NH2/NH-terminated β-Si3N4(0001) (6.0 NH2 nm⁻², 6.0 NH nm⁻²), band of the antisymmetric N-H stretch of weakly hydrogen-bonded NH2 bonded to Si (3 modes per cell) at the reacting site before the step N-H* + Hf(OMe)4 → N-Hf(OMe)3* + MeOH, cell area 1.5 nm²; GGA-PBEsol (remark: such values missed their lab check in r2SCAN+rVV10); harmonic wavenumber (intensity-weighted mean) 3509 cm-1
hydroxylated (001)-oriented monoclinic HfO2 surface with 7.6 × 10¹⁴ bridging OH/cm², band of the O-H stretch of hydrogen-bonded OH bonded to two Hf (the lower in wavenumber of 2 such; one mode per cell) at the reacting site after the step O-H* + SiMe3(NMe2) → O-SiMe3* + HNMe2, cell area 1.1 nm²; rev-vdW-DF2 (remark: such values missed their lab check in r2SCAN+rVV10; the product may have lower forms); harmonic wavenumber 3066 cm-1
α-cristobalite SiO2(101) with 4.9 single silanols per nm², gain peak (mostly the symmetric N-H stretch of NH2 bonded to Hf) in the infrared difference spectrum (after less before, reacting groups only, field normal to the surface, 20 cm-1 line width) of the step O-HfCl3* + NH3 → O-HfCl2(NH2)* + HCl (earlier: HfCl4 binds at O-H and loses Cl as HCl), 1.6 nm² cell; r2SCAN+rVV10 (remark: such values missed their lab check in r2SCAN+rVV10; the product may have lower forms); harmonic wavenumber 3477 cm-1
Si-I, substitutional gold next to substitutional boron, charge +1, C3v symmetry, local vibrational mode: the only one, 2-fold degenerate; RPBE at r2SCAN's lattice; harmonic wavenumber (64-site cell, one k-point) 637 cm-1
hydroxylated α-Al2O3(0001) slab bearing 15.3 bridging OH per square nanometer of surface, band of the Al-O stretch of OH bonded to two Al (one mode per cell) at the reacting site after the step O-H* + MoCl5 → O-MoCl4* + HCl, cell area 1.4 nm²; rev-vdW-DF2 (remark: such values missed their lab check in r2SCAN+rVV10; the product may have lower forms; less sure, as it couples to atoms that were held); harmonic wavenumber 699 cm-1
4H-SiC (P6_3mc, no. 186), arsenic substitutional on silicon next to a magnesium substitutional on silicon, 4H polytype, charge +1, Cs symmetry, local vibrational mode: the 2nd highest of 4, mostly of atoms other than the defect's Mg, in a phonon gap; r²SCAN (remark: its lab check passed, but had no case like this); harmonic wavenumber 679 cm-1; harmonic wavenumber (²⁶Mg in place of ²⁴Mg at the defect's Mg) 678 cm-1; harmonic wavenumber (¹³C in place of ¹²C at a C 2.09 Å from the defect's Mg) 665 cm-1